DFT results

With r2SCAN meta-GGA, we obtain for Hf3TiPt4 [Pm] a ⟨ε_2^inter⟩ (800–2500 nm) of 29. Calculations on Sc4Ru2PdZn [R-3m] with r2SCAN meta-GGA yield a ⟨ε_2^inter⟩ (800–2500 nm) of 43. With r2SCAN meta-GGA, we obtain for MoFe2Ni [I-4m2] a ⟨ε_2^inter⟩ (800–2500 nm) of 40. With r2SCAN meta-GGA, we obtain for Hf2TaAl [P4/mmm] a ⟨ε_2^inter⟩ (800–2500 nm) of 39. Calculations on Ca2Sc4P3O2 [I4/mmm] with r2SCAN meta-GGA yield a ⟨ε_2^inter⟩ (800–2500 nm) of 9.8. With r2SCAN meta-GGA, we obtain for IrGaGe2 [Cmcm] a ⟨ε_2^inter⟩ (800–2500 nm) of 20. With r2SCAN meta-GGA, we obtain for CaTiAs2 [R-3m] a ⟨ε_2^inter⟩ (800–2500 nm) of 18. Calculations on GdRuC2 [Cmcm] with r2SCAN meta-GGA yield a ⟨ε_2^inter⟩ (800–2500 nm) of 20. With r2SCAN meta-GGA, we obtain for Y2Fe3Co [R-3m] a ⟨ε_2^inter⟩ (800–2500 nm) of 39. With r2SCAN meta-GGA, we obtain for MgZrZnAl [Pmmm] a ⟨ε_2^inter⟩ (800–2500 nm) of 21. With r2SCAN+rVV10, we obtain for In9SnTe6 [I4/m] a ⟨ε_2^inter⟩ (800–2500 nm) of 21. Calculations on LaFe2B2 [I4/mmm] with r2SCAN meta-GGA yield a ⟨ε_2^inter⟩ (800–2500 nm) of 30. Calculations on MgCo4B4 [P42/nmc] with r2SCAN meta-GGA yield a ⟨ε_2^inter⟩ (800–2500 nm) of 32. With r2SCAN meta-GGA, we obtain for Ag2Au9Sn [P4/mmm] a ⟨ε_2^inter⟩ (800–2500 nm) of 33. With r2SCAN meta-GGA, we obtain for CaMg5Pd6 [P2/m] a ⟨ε_2^inter⟩ (800–2500 nm) of 27. With r2SCAN+rVV10, we obtain for BaAg2BiP [P4/nmm] a ⟨ε_2^inter⟩ (800–2500 nm) of 13. Calculations on PdAs4 [P21/c] with r2SCAN meta-GGA yield a ⟨ε_2^inter⟩ (800–2500 nm) of 20. With r2SCAN meta-GGA, we obtain for AgAu [Pmma] a ⟨ε_2^inter⟩ (800–2500 nm) of 21. With r2SCAN meta-GGA, we obtain for WMo3 [Cmmm] a ⟨ε_2^inter⟩ (800–2500 nm) of 19. Calculations on TiRh3Ga2 [Cmmm] with r2SCAN meta-GGA yield a ⟨ε_2^inter⟩ (800–2500 nm) of 20. Calculations on Ir2In2Ga [Ibam] with r2SCAN meta-GGA yield a ⟨ε_2^inter⟩ (800–2500 nm) of 28. Calculations on Zr2Co3Si4 [Cmce] with r2SCAN meta-GGA yield a ⟨ε_2^inter⟩ (800–2500 nm) of 33. Calculations on BaLaPd8B2 [P6/mmm] with r2SCAN meta-GGA yield a ⟨ε_2^inter⟩ (800–2500 nm) of 37. With r2SCAN meta-GGA, we obtain for FeNiPdPt [I-4m2] a ⟨ε_2^inter⟩ (800–2500 nm) of 34.